Al3Hf [I4/mmm], free-standing 0.66 nm thick (001) film, D022 structure, 3 atomic layers, both faces Al-terminated, 300 K, current along [010] / PBEsol on rescaled r2SCAN geometries (remark: not checked against measurements) / ballistic conductance per width (Fermi level shifted by -0.2 eV) 3.87 G₀/nm / ballistic conductance per width (Fermi level shifted by -0.1 eV) 3.82 G₀/nm / ballistic conductance per width (Fermi level shifted by +0.1 eV) 5.87 G₀/nm / ballistic conductance per width (Fermi level shifted by +0.2 eV) 6.12 G₀/nm
chlorine loss from adsorbed SiClF2 (SiClF2* → SiF2* + Cl*) on the Mo/Si-terminated (110) slab of tetragonal MoSi2 / rev-vdW-DF2 (remark: this method missed its lab check) / activation barrier from the adsorbed reactant 0.05 eV
gaseous Si(OH)(OMe)2, name: hydroxodimethoxosilicon / G0W0@ωB97X-D3(BJ)//ωB97X-D3(BJ) (remark: not checked against measurements) / binding energy of occupied level 1 (counted from the highest, with levels of like energy grouped) 8.1 eV / binding energy of occupied level 2 (counted from the highest, with levels of like energy grouped) 11.1 eV / binding energy of occupied level 3 (counted from the highest, with levels of like energy grouped) 11.6 eV / binding energy of occupied level 4 (counted from the highest, with levels of like energy grouped) 12.0 eV / binding energy of occupied level 5 (counted from the highest, with levels of like energy grouped) 12.2 eV / binding energy of occupied level 6 (counted from the highest, with levels of like energy grouped) 12.9 eV
α-cristobalite SiO2(101) surface with 4.9 single silanol groups per nm², band of the bend of OH bonded to Si (mixed with the Si-O stretch of OH bonded to Si; motion of the slab's own bonds; 3 modes per cell) at the reacting site after the step O-H* + HfBr4 → O-HfBr3* + HBr, supercell cross-section 1.6 nm² / r2SCAN+rVV10 (remark: such values missed their lab check in r2SCAN+rVV10; the product may have lower forms; less sure, as it couples to atoms that were held) / harmonic wavenumber (intensity-weighted mean) 875 cm-1
alpha-Al2O3, substitutional Y on the Al site neighboring substitutional La on the Al site, charge +1, spin 1/2, about C1 symmetry, nucleus: La with 10 O at 2.15 to 3.01 Å, part of the defect, 4.1 Å from the atom with the most spin / DD-PBE0 on HSE06 geometries / net spin on the atom (in its Voronoi cell) 0.029 electrons
C-type Y2O3, substitutional F on the O site, spin state with total moment 1 μB for defect charge 0 and 0 μB for defect charge -1, metastable form of the defect at charge -1 / HISS / mass-weighted displacement ΔQ between the charge states (0/-1) 2.15 amu^½ Å / largest displacement of an atom between the charge states (0/-1) 0.13 Å
monoclinic HfO2 [P21/c], vacancy of O next to interstitial H, on the O site with 4 Hf neighbours at a mean 2.20 Å, net spin 1 μB at charge 0 and 0 μB at charge -1, in a metastable form at charge 0 / DD-r2SCAN (remark: one charge is never the lowest (negative U)) / transition level above valence band (0/-1) 5.35 eV / transition level below conduction band (0/-1) 1.23 eV
amorphous In-Zn-O with In:Zn = 1:2, Zn atom (bonded to 4 O at 1.95 to 1.98 Å), defect-free quenched configuration #4 / r2SCAN with semicore states (remark: such values missed their lab check; a learned potential made the glass) / quadrupole coupling C_Q of ⁶⁷Zn -11.1 MHz
clean silver (111) surface, ordered monolayer of the alkyne C8H6 (R-C≡CH → RCC* + ½ H2, R = phenyl), 3.47 molecules per square nanometre, with 1 in the computational cell / rev-vdW-DF2 / mean number of bonds to the surface 3 per molecule / mean bond length from the molecule's C to the surface's Ag 2.28 Å
bare rutile TiO2(110), C atom (in C2H6Al; bonded to 3 H and Al; C-Al 1.95 Å) of the adsorbed product of the step AlMe3 → AlMe2* + Me*, coverage 0.87 per nm² / r2SCAN ΔSCF on r2SCAN+rVV10 geometries (remark: its lab check passed, but had no case like this; the product may have lower forms) / core-level C 1s binding energy (from the vacuum level of the adsorbate-free surface, calibrated to one measured line) 288.42 eV
cubic TaC [Fm-3m, cubic], suspended (100)-oriented film, 0.22 nm in thickness,, 1 atom thick, at 300 K, current in the [011] direction / r2SCAN (remark: not checked against measurements; magnetic here, unlike the bulk, perhaps spuriously) / ballistic conductance per width 1.19 G₀/nm / ballistic conductance per cross-sectional area 0.413 ×10¹⁵ S/m² / ratio to the bulk's ballistic conductance per area 0.385 / ratio to the bulk's conductivity (at the same constant relaxation time) 0.214 / share of the ballistic conductance in the majority spin channel 83 %
HfSiO4 [I41/amd], La on Hf's site next to interstitial H, charge -1, spin 1/2, about C1 symmetry, nucleus: Hf with 8 O at 2.10 to 2.40 Å, 4.07 Å from the atom with the most spin / HSE06 (remark: this charge is never the stable one; the isotropic part lacks core polarization) / isotropic ¹⁷⁷Hf hyperfine coupling a 20.0 MHz / axial ¹⁷⁷Hf hyperfine coupling b (A∥ = a + 2b) 1.62 MHz
cubic Ru [Fm-3m, cubic], constant hydrostatic P = 4 GPa, tension ∥ [111], other σ_ij relaxed, σ and ε referenced to the state under P alone / r2SCAN / strain enthalpy (at 1% tensile strain) 2.5 meV/atom / strain enthalpy (at 2.5% tensile strain) 15.6 meV/atom
a-InGaZnO (In:Ga:Zn = 1:1:2), Zn atom (bonded to 4 O; 3.62 Å from the defect) at an O vacancy (charge +2; the missing O was bonded to 1 Ga and 3 Zn; nearest metals Zn at 1.7 Å, Zn at 2.4 Å, Ga at 2.4 Å, Zn at 3.0 Å and Ga at 3.3 Å) / HSE06 on r2SCAN geometries (remark: such values missed their lab check; a learned potential made the glass; includes a lasting rearrangement of the glass) / quadrupole coupling C_Q of ⁶⁷Zn 22.7 MHz
bulk HfF4 crystal [C2/c], etch reaction HfF4(s) + DME(g) → HfF4(DME)(g) (DME = 1,2-dimethoxyethane) / rev-vdW-DF2//r2SCAN+rVV10 (remark: only r2SCAN+rVV10 has a lab check's verdict) / overall reaction energy per atom removed 0.75 eV
bare tetragonal SrTiO3(001), TiO2-ended, ordered monolayer of the carboxylic acid C9H18O2 (R-COOH → RCOO* + H*, R = octyl, H* on a surface anion), 3.3 molecules per square nanometre, with 1 in the computational cell / BEEF-vdW on rev-vdW-DF2 geometries (remark: not checked against measurements) / reaction energy per molecule (from the uncoated surface and the gas, negative if favourable) -2.39 eV